DFT-r2SCAN gives Sr$_3$BeN$_2$O in P4/mmm a reciprocal of the direction-averaged inverse hole effective mass of 0.745 m_0. MS-B86bl predicts that CsNa$_2$Au$_3$Br$_6$ in C2/m (remark: doubtful) has a reciprocal of the direction-averaged inverse hole effective mass of 2.530 m_0. mBJ predicts that Rb$_2$NaAlF$_6$ in Fm$\bar{3}$m (on the lattice of K2NaAlF6) (remark: doubtful) has a reciprocal of the direction-averaged inverse hole effective mass of 5.601 m_0. DFT-r2SCAN gives AuAgCl$_6$ in P312 (remark: doubtful: the gap is so narrow that the bands may be inverted) a reciprocal of the direction-averaged inverse hole effective mass of 0.875 m_0. DFT (LDA) gives MgZrIrIn in F$\bar{4}$3m a reciprocal of the direction-averaged inverse hole effective mass of 0.551 m_0, a G$_H$ of 53.86 GPa, an isotropic Young's modulus in the Voigt–Reuss–Hill (VRH) scheme of 144.5 GPa, a stiffness matrix element C11 of 178.4 GPa and a stiffness matrix element C12 of 139.0 GPa. mTASK gives BGa3Al4N8 in P3m1 a reciprocal of the direction-averaged inverse hole effective mass of 0.686 m_0. DFT-r2SCAN predicts that MgCdPtO$_4$ in Imma has a reciprocal of the direction-averaged inverse hole effective mass of 1.920 m_0 and a frequency of the highest optical mode at Γ in the computed cell of 645.6 1/cm. DFT-PBEsol predicts that KRbTlI$_3$ in C2/c (remark: doubtful) has a reciprocal of the direction-averaged inverse hole effective mass of 0.874 m_0. DFT (LDA) gives ScSb$_3$SeTe$_5$ in Pm a reciprocal of the direction-averaged inverse hole effective mass of 0.125 m_0. DFT-PBEsol predicts that AgGa$_4$AlSe$_8$ in P$\bar{4}$2m has a reciprocal of the direction-averaged inverse hole effective mass of 0.787 m_0, a G$_H$ of 19.77 GPa, an isotropic Young's modulus in the Voigt–Reuss–Hill (VRH) scheme of 50.69 GPa, a stiffness matrix element C11 of 63.24 GPa and a stiffness matrix element C12 of 40.74 GPa. DFT-PBEsol predicts that Pb4SnTe5 in C2/m (remark: doubtful) has a reciprocal of the direction-averaged inverse hole effective mass of 0.089 m_0. DFT-PBEsol predicts that FrAlS$_2$ in C2/c has a reciprocal of the direction-averaged inverse hole effective mass of 1.947 m_0, a G$_H$ of 8.26 GPa, an isotropic Young's modulus in the Voigt–Reuss–Hill (VRH) scheme of 21.29 GPa, a Poisson's ratio from the Hill-averaged bulk and shear moduli of 0.289 and a polycrystalline longitudinal sound velocity of 2.577 km/s.